Computed values

formula; symmetry; case; theory; remark; result
the gas-phase silylation YCp3 + SiH4 → Y(SiH3)Cp2 + CpH; -; -; transition-state theory with Eckart tunneling on PW6B95-D3(BJ)//ωB97X-D3(BJ); not checked against measurements; "log10(k_∞/cm³ molecule⁻¹ s⁻¹) at 100 °C -29.7; log10(k_∞/cm³ molecule⁻¹ s⁻¹) at 200 °C -25.8; log10(k_∞/cm³ molecule⁻¹ s⁻¹) at 300 °C -23.4; log10(k_∞/cm³ molecule⁻¹ s⁻¹) at 400 °C -21.8"
wurtzite zinc(II) oxide; P63mc; Cu atom occupying a Zn lattice site complexed with a Na atom occupying a Zn lattice site (Cu_Zn–Na_Zn), q = 0, S = 1, approx. Cs point group; HSE06; -; "total spin population on the Cu atoms 1.00 electrons; total spin population on the Na atoms 0.00 electrons; total spin population on the O atoms 0.96 electrons; total spin population on the Zn atoms 0.03 electrons"
amorphous InGaZnO4 with 6.9 × 10¹⁴ OH groups/cm²; -; reaction OH* + H2S → SH* + H2O (surface group's replacement), 1.16 nm² supercell; HSE06-D3(BJ)//r2SCAN+rVV10; "not checked against measurements; a higher saddle may lie on the way; one patch of a glass that a learned potential made; other bonds change too; the saddle covers only a later part of the step; the saddle covers only part of the step"; barrier of the reverse reaction (largest minimum-to-saddle energy rise) 0.76 eV
monoclinic hafnia; -; La atom occupying a Hf lattice site complexed with a Ta atom occupying a Hf lattice site (La_Hf–Ta_Hf), charge 0, atom: Ta with 7 O at 1.93 to 2.24 Å, part of the defect; r2SCAN; -; net Bader charge on Ta in the ground state 2.92 e
diffusion of the interstitial H along the coincidence interface of tetragonal MoSi2(110) with Ti-terminated TiN(111); -; matched at 4:9 surface cells, rotated by 0.1°, TiN strained by 0.9% and 0.6%; RPBE; "the same calculation in r2SCAN missed its lab check; an idealized interface"; "energy barrier to migration along [-111] 0.98 eV; in-plane migration barrier perpendicular to [-111] 0.98 eV; minimum migration barrier over directions, relative to the bulk value 0.62 eV; migration barrier in the easiest direction minus the bulk's, plus the segregation energy -0.60 eV"
amorphous ternary oxide containing gallium and zinc in a mole ratio of 2 to 1; -; "13 O atoms (those within 4 Å of the defect) at an O vacancy (charge 0; the missing O was bonded to 2 Ga and 2 Zn; nearest metals Ga at 1.6 Å, Ga at 1.8 Å, Zn at 2.5 Å, Zn at 2.6 Å and Zn at 2.8 Å)"; r2SCAN; "not checked against measurements; a learned potential made the glass"; initial-state contribution to the mean oxygen 1s binding-energy shift from the same atoms in the absence of the defect 0.03 eV
AlN; P63mc; Cd on Al's site at the threading mixed (a+c) dislocation, Burgers vector 1/3⟨11-23⟩, line along [0001], glide plane (1-100), lowest core structure found, one defect per 10.0 Å of line; r2SCAN; -; "distance between Cd and its closest neighboring atom at the core, charge -1 2.26 Å; Löwdin charge on Cd at the dislocation core in charge state -1 1.51 e; separation between the most favourable binding site and the centre of the dislocation core in charge state -1 3.7 Å; Voronoi excess volume, before segregation, of its most favourable core site at charge -1 15.1 %"
MFM capacitor at V = 0 (film: Pca21 Hf0.5Zr0.5O2 (001), both electrodes: Mo (110)); -; 8 cation planes thick, ordered alloy, bcc Mo strained to fit the film, abrupt single-domain model, polarization counted from cubic fluorite, with 1 O added for each outermost cation at its top interface, at the top electrode; LDA on r2SCAN+rVV10 geometries; "the same calculation in r2SCAN+rVV10 missed its lab check; includes any change in the interface's bonding"; Δφ_Bn on switching P from pointing toward the electrode to pointing away from it 0.25 eV
H3PO4-assisted hydrolysis of the Si–Ge bond in the SiGe cluster model Si(GeH3)3-GeH3 in aqueous solution; -; explicit solvation by 3 extra waters, 1 molar etchant, direct channel, not via an adduct; r2SCAN-D4/SMD//B3LYP-D4; "this method missed its lab check; rough, as its top isn't a saddle; ωB97M-V's barriers for Ge and SiGe are far above those from measured etch rates"; "maximum Gibbs energy rise from the reactants or any minimum to a later transition state at 25 °C 144.2 kJ mol⁻¹; lg(k/s⁻¹) per bond from Eyring theory at 25 °C and c(etchant) = 1 mol/L -12.5"
calcium disilicide (CaSi2); R-3m; antisite mixing between the sublattices, LRO parameter 0.75, ordered = 1, random = 0, no phonons, orientation-averaged; r2SCAN + Kubo-Greenwood on PBEsol geometries; "not checked against measurements; over 15% unsure, as the sampled cells differ; the true value may be far higher, owing to localization; functionals differ widely on it; the lattice partly rebuilt itself on relaxing"; residual electrical resistivity 775 uOhm cm
an O vacancy near the interface of amorphous Al2O3 on monolayer WSe2; -; 2.1 Å into the amorphous Al2O3 from interface 2, at a site bonded to 3 Al; HSE06+D3(BJ); one site in one model; "total spin magnetic moment (q = 0) 0.00 Bohr magnetons; minimum aluminum–aluminum separation across the vacancy in the 0 charge state 2.86 Å"
the gas-phase dissociative electron attachment e⁻ + SnMe2(NMe2) → SnMe2⁻ + NMe2; -; -; CCSD(T)//ωB97X-D3(BJ); not checked against measurements; E_th (thermochemical, 0 K) 0.86 eV